rev-vdW-DF2//r2SCAN+rVV10 run on H-covered Si(110), reaction GeH3(g) + H* → GeH4(g) (abstraction by a radical) at a surface Si atom, 1.25 nm² cell (remark: not checked against measurements) finished: ΔE_ads before reaction (negative if bound) = -0.21 eV, ΔE_rxn from the separated reactants to the separated products = -0.26 eV, E(adsorbed products) − E(separated reactants), before desorption = -0.43 eV, energy required to desorb the gaseous product = 0.16 eV
rev-vdW-DF2//r2SCAN+rVV10 run on α-cristobalite SiO2(101) terminated by 4.9 non-geminal single silanol groups per nm², reaction O-H* + SiMe3(OMe) → O-SiMe3* + MeOH (first ligand exchange), periodic surface cell, 1.63 nm² (remark: not checked against measurements) finished: ΔE_ads before reaction (negative if bound) = -0.79 eV, ΔE_rxn from the separated reactants to the separated products = -0.40 eV, E(adsorbed products) − E(separated reactants), before desorption = -1.17 eV, energy required to desorb the gaseous product = 0.77 eV